DFT results

Calculations on C12H7CuN6O2 in #4 with r2SCAN+rVV10 yield a magnetic moment of 0.00 μ_B/atom.

Calculations on CoMn2O4 in #76 with r2SCAN+U yield a magnetic moment of 0.71 μ_B/atom. In the lab, CoMn2O4 (spinel) shows a saturation moment per atom of 0.014 μB (4 K).

Calculations on Ba5AuZn4 in P4/mmm with r2SCAN meta-GGA yield a G of 15.2 GPa, a Young's modulus of 37.9 GPa, a Poisson's ratio ν of 0.24, a ρ_calc of 5.67 g/cm³, a bulk modulus of 24.8 GPa and a universal anisotropy factor A_U of 0.02.

Calculations on Pd5Ge in #65 with r2SCAN meta-GGA yield a minimum Pd–Ge interatomic distance of 2.66 Å and a nearest-neighbour Pd–Pd distance of 2.67 Å.

With r2SCAN+rVV10, we obtain for Ca2PbCdCl8 in #10 a minimum Cd–Cl interatomic distance of 2.62 Å, a minimum Ca–Cl interatomic distance of 2.73 Å and a minimum Pb–Cl interatomic distance of 2.85 Å.

Calculations on W2MoTe4Se2 in P3m1 with r2SCAN+rVV10 yield a Te 5p electron count per atom (filled states) of 4.1, a centre of gravity of the occupied Te 5p states with respect to the top of the valence band of -3.23 eV, a Se 4p electron count per atom (filled states) of 4.3 and a centre of gravity of the occupied Se 4p states with respect to the top of the valence band of -3.97 eV.

Calculations on Sr2GeF8 in #12 with r2SCAN meta-GGA yield a cell volume per atom of 14.8 Å3/atom.

Calculations on K3Na(SeO4)2 in C2/c with r2SCAN meta-GGA yield a G of 20.7 GPa, a Young's modulus of 51.6 GPa, a Poisson's ratio ν of 0.24, a ρ_calc of 3.19 g/cm³, a bulk modulus of 33.6 GPa and a universal anisotropy factor A_U of 0.30.